Simulation summary

1. Si3Cl8 (No. 219): r²SCAN+rVV10 B0 9 GPa
2. Sr2Ca6RhAu (No. 225): DFT (r2SCAN) B0 26 GPa
3. Sr3TiVO7 (No. 107): r²SCAN+U B0 149 GPa
4. W2Mo (No. 164): DFT (r2SCAN) B0 304 GPa